{"formula": "Y4C2Te", "sg": "Cmcm", "xc": "r²SCAN", "bulk modulus [GPa]": 90}
{"formula": "Rh2IrGa8", "sg": "C2/m", "xc": "r²SCAN", "bulk modulus [GPa]": 130}
{"formula": "IrCu4Zn5", "sg": "P4/mmm", "xc": "r²SCAN", "bulk modulus [GPa]": 149}
{"formula": "Cd4TeSeS2", "sg": "I-42m", "xc": "r²SCAN+rVV10", "bulk modulus [GPa]": 55}
{"formula": "Sr2Ni4InAs3", "sg": "P-4m2", "xc": "r²SCAN", "bulk modulus [GPa]": 96}
{"formula": "Co(CH4N2S)2(SCN)2", "sg": "P-1", "xc": "r²SCAN+rVV10", "bulk modulus [GPa]": 23}
{"formula": "Ca2NiSi2", "sg": "C2/m", "xc": "r²SCAN", "bulk modulus [GPa]": 64}
{"formula": "Ba2Ag2NiO2Se2", "sg": "I4/mmm", "xc": "r²SCAN", "bulk modulus [GPa]": 69}
{"formula": "Mg2NiWO6", "sg": "R3", "xc": "r²SCAN+U", "bulk modulus [GPa]": 169}
{"formula": "Ta3W2Fe", "sg": "P4/mmm", "xc": "r²SCAN", "bulk modulus [GPa]": 237}
{"formula": "Ca5Ag2Bi", "sg": "I4/mcm", "xc": "r²SCAN", "bulk modulus [GPa]": 32}
{"formula": "Sc4Ni2Pd", "sg": "R-3m", "xc": "r²SCAN", "bulk modulus [GPa]": 94}